Simulation summary

Within GGA-PBE, the (11-20) surface of BeMgO2 in P3m1 (6.1 Å film) is found to have a calculated band gap of 3.49 eV.
a tetragonal PbSnSeTe(100) slab in No. 129 (film 8.8 angstroms in thickness) was studied in DFT-LDA, where its calculated band gap equals 0.48 eV.
A neutral copper interstitial defect in hexagonal MoWS4 in No. 187 (24-atom supercell) was studied in PBE+D3(BJ), where its largest shift of a host atom equals 0.213 Å.
The (11-20) surface of CoNiSi4 in R-3m (7.5 Å film) was studied in DFT-LDA, where its surface energy equals 1.87 J/m².
a rhombohedral Cd2AuAgSb2(11-20) slab in No. 160 (film 4.7 angstroms in thickness) was studied in GGA-PBE, where its ionization potential equals 4.83 eV.
Within MACE-MPA-0+D3(BJ) (machine-learned potential), orthorhombic Zr3Hf3Si2O16 in No. 22 is found to have a formation energy of -3.50 eV per atom.
Within DFT-LDA, zinc incorporated on the aluminum sublattice (site 1 of 2) in monoclinic Al2ScYN4 in No. 10 (on 1 of 8 sublattice sites) (remark: doubtful) is found to have a net spin moment of the cell of 0.446 μB and a largest spin moment on one atom of 0.036 μB.
Within GGA-PBEsol, a hcp cobalt(0001) slab (film 9.9 angstroms in thickness) is found to have a mean distance to the nearest neighbour of 2.404 Å, a distance between the film's outermost nuclei of 7.849 Å and a shortest distance between two atoms of 2.393 Å.
a rhombohedral SnGeSeTe(11-20) slab in No. 160 (film 6.4 angstroms in thickness) was studied in vdW-DF-C09, where its electron affinity equals 4.17 eV.
orthorhombic InAlScYN4 in No. 25 was studied in PET-OMat-S (machine-learned potential), where its formation energy equals -1.06 eV per atom.
Measurements on SrTiO3 (Pm-3m) find a band gap of 3.2 eV (cubic perovskite). Within DFT-LDA, cubic strontium titanium oxide is found to have a calculated widest gap near the Fermi level of 1.850 eV and a calculated gap between filled and empty levels of 1.850 eV.
Within GGA-PBE, germanium incorporated on the aluminum sublattice (site 1 of 5) in monoclinic Al5GaN3P3 in No. 8 (on 1 of 15 sublattice sites) is found to have a substitution energy of 3.04 eV.
an orthorhombic KC(100) slab in No. 71 (film 11.7 angstroms in thickness) was studied in PBE+D3(BJ), where its ionization potential equals 3.82 eV.
an orthorhombic Ga3AsSb2(110) slab in No. 36 (film 12.4 angstroms in thickness) was studied in r²SCANh+D4, where its calculated smallest direct gap equals 1.740 eV.
a Heusler InMnNi2(110) slab (film 6.3 angstroms in thickness) was studied in RPBE, where its work function equals 4.20 eV.
Within DFT-LDA, the (100) surface of MgInAl2Si2 in Pmn21 (7.9 Å film) is found to have a work function of 4.33 eV.
In experiments on NiSi (Pnma), the work function is 4.7 eV. The (010) surface of NiSi in Pmmn (9.8 Å film) was studied in GGA-PBEsol, where its work function equals 4.97 eV.
A neutral phosphorus-site vacancy in rhombohedral Nb3CP2 in No. 155 (vs. pure elements, 24 atoms/cell) was studied in GGA-PBE (remark: doubtful: it includes the strain energy of another functional's geometry), where its formation energy equals 2.69 eV.
a trigonal ZnCdMgO3(11-20) slab in No. 156 (film 5.0 angstroms in thickness) was studied in MACE-MPA-0+D3(BJ) (machine-learned potential), where its surface energy equals 1.20 J/m².
Within PBE+D3(BJ), neutral antisite gallium on the tellurium sublattice in trigonal Ga4TeSe2S in No. 156 (vs. pure elements, 32 atoms/cell) (remark: doubtful) is found to have a formation energy of 1.95 eV.
Indium incorporated on the tin sublattice in alpha-tin(II) sulfide (x_In = 25%) was studied in rev-vdW-DF2, where its lattice constant a equals 11.56 Å, its lattice constant b equals 3.973 Å, its lattice constant c equals 4.160 Å and its mean distance from the doped site to its 3 nearest neighbours equals 2.758 Å.
Cadmium incorporated on the gallium sublattice (site 1 of 2) in trigonal AlGaInP3 in No. 156 (on 1 of 6 sublattice sites) was studied in r²SCAN+rVV10 (remark: doubtful: it includes the strain energy of another functional's geometry), where its substitution energy equals 1.42 eV.
A neutral Zr vacancy in HfZrSe4 in P-3m1 (36-atom cell) was studied in PBE+D3(BJ) (remark: doubtful: the moment doesn't fit the electron count, so bands are partly filled on this k-mesh), where its net spin moment of the cell equals 1.731 μB and its largest spin moment on one atom equals 0.177 μB.
tetragonal Ge2SiN4 in No. 122 was studied in DFT-LDA, where its calculated widest gap near the Fermi level equals 2.652 eV and its calculated gap between filled and empty levels equals 2.652 eV.